DFT results

PdSe<sub>2</sub> in Pa-3 | r2SCAN+rVV10 | net spin moment: 0.00 Bohr magnetons per atom
CsAuP in C2/m | r2SCAN+rVV10 | total (electronic + ionic) dielectric constant: 10.8
SrPdN in P42/mmc | phonons alone in PBEsol, at 300 K | electron mean free path λ (300 K): 28.9 nm
BaHgTiSe4 in Ama2 | HSE06 | theoretical minimum direct energy gap: 2.76 eV
Bi<sub>2</sub>Te<sub>3</sub> in P-3m1 | HSE06 | theoretical minimum direct energy gap: 1.06 eV; vs measured: Bi2Te3 (R-3m): smallest direct gap = 0.18 eV
KReO<sub>4</sub> in I4<sub>1</sub>/amd | r²SCAN (remark: without LO-TO splitting) | highest optical phonon frequency at Γ: 1009 1/cm
KF<sub>5</sub> in Fmm2 | vdW-DF3-opt2 | ΔH<sub>f</sub>: -1.09 eV/atom
ScAl2B6 in P6/mmm, wavelength: 555, thickness: 10 | PBEsol | plasma energy (minimum over polarisation directions): 5.55 eV | middle principal plasma frequency normalised by the highest: 0.90 | reflectance R at λ = 555 nm: 31 % | −ε<sub>1</sub>/ε<sub>2</sub> at 555 nm: 0.00 | perceptual lightness L*: 64 | a* value: 10
GaI in Cmcm | r2SCAN+rVV10 | lowest Γ-point optical vibrational wavenumber: 15 1/cm | highest Γ-point phonon frequency including LO–TO splitting: 130 1/cm | average polar-mode frequency ⟨ω⟩: 30 1/cm
Pd<sub>2</sub>As in Fm-3m | r²SCAN | fraction of incident solar radiation absorbed by a flat surface: 35 % | −ε<sub>1</sub>/ε<sub>2</sub> at 532 nm: 0.23 | reflectance R at λ = 532 nm: 41 % | luminous transmittance in daylight (10 nm film): 52 % | polarization-dependent reflectance difference (532 nm): 0 points
Rb<sub>2</sub>Ge<sub>2</sub>Se<sub>5</sub> in C2/c | r²SCAN | crystal density: 3.85 g/cm^3 | formation energy with respect to competing phases: -28 meV atom⁻¹ | cohesive energy of the solid: 3.26 eV/atom; vs measured: Rb2Ge2Se5 (phase not stated): density = 4.04 g/cm³ (calculated from X-ray cell)
KNaSb<sub>2</sub>S<sub>4</sub> in C2, gap: HSE06, wavelength: 589, thickness: 500 | an independent-particle absorption spectrum with spin-orbit coupling (r2SCAN, with HSE06's shift) | theoretical SOC-included offset of the absorption edge above E<sub>g</sub>: 0.37 eV | refractive index at 589 nm including spin-orbit coupling: 2.90 | birefringence Δn at 589 nm including spin-orbit coupling: 0.764
NaLaO<sub>2</sub> in Fd-3m | PBEsol | fraction of the positive thermal expansion canceled by negative-Grüneisen modes at 300 K (PBEsol): 2 %
CdSb<sub>2</sub>Po<sub>2</sub>Br<sub>4</sub> in P3m1 | r2SCAN with spin-orbit coupling | α<sub>R</sub> (CBM, r2SCAN): 0.61 eV Å | single-axis share of the spin texture at the conduction band minimum in r²SCAN: 50 % | r²SCAN-calculated overall uniaxial share of spin polarisation at the conduction band edge: 50 % | valley splitting Δ<sub>v</sub> of the valence band edge at the r²SCAN level: 0.000 meV
LaRh2Ga2 in P4/nmm | r2SCAN+rVV10 | degree of current spin polarization (negative when minority-spin dominated): 0.0 % | square root of the Fermi-surface average of v_F²: 4.70 10⁵ m/s | minimum plasma frequency over all directions: 2.73 eV | ρλ figure of merit: 17.0 10⁻¹⁶ Ω m² | best-axis resistivity scaling figure of merit ρ<sub>0</sub> × λ: 13.8 10⁻¹⁶ Ω m² | ρλ figure of merit along the least favorable axis: 31.9 10⁻¹⁶ Ω m²
TaSeS in P3m1 | r2SCAN, for the best-conducting or the mean polarisation | energy of the lowest-lying plasmon mode for the most conducting or the mean polarization: 21.58 eV
Ho<sub>2</sub>CuSb<sub>4</sub> in Pccm | r2SCAN+rVV10, from the Fermi surface | mean plasma frequency: 4.86 eV
ordered ZnSe<sub>0.2</sub>S<sub>0.8</sub> in Imm2 | a calculation of effective masses (r2SCAN on HSE06's structure, without spin-orbit coupling) (remark: or more) | m<sub>h</sub>* along the heaviest direction: 50 m_0
Mg4ScPS4 in P4/nmm | HSE06 | V/N: 17.8 Å³ per atom
TlSbTe<sub>2</sub> in R-3m | HSE06+D3 | theoretical minimum direct energy gap: 0.19 eV | crystal density: 7.65 g/cm^3 | formation energy with respect to competing phases: -18 meV atom⁻¹; vs measured: density = 7.34 g/cm³ (X-ray density)
Ta<sub>2</sub>P in Pnnm | r²SCAN | fraction of incident solar radiation absorbed by a flat surface: 41 % | −ε<sub>1</sub>/ε<sub>2</sub> at 633 nm: 0.03 | reflectance R at λ = 633 nm: 56 % | luminous transmittance in daylight (10 nm film): 22 % | polarization-dependent reflectance difference (633 nm): 5 points | middle principal plasma frequency normalised by the highest: 0.78
K2Na2Se3S3 in P21 | r2SCAN, of the electrons alone, at long wavelengths | optical anisotropy Δn: 0.803 | n: 2.330
PbTe in P6<sub>3</sub>/mmc, temperature: 600, bands: hse06, doping: 20 | r2SCAN's bands fitted to HSE06's (with spin-orbit coupling) | E<sub>g</sub> used (HSE06+SOC, < 0 for band overlap): 0.16 eV
CaCu<sub>4</sub>Al in Cmmm, wavelength: 800, thickness: 10 | PBEsol | CIELAB b*: 16 | chroma C*: 16 | fraction of incident solar radiation absorbed by a flat surface: 24 % | luminous transmittance in daylight (10 nm film): 48 % | energy width of the hyperbolic regime: 0.00 eV | polarization-dependent reflectance difference (800 nm): 12 points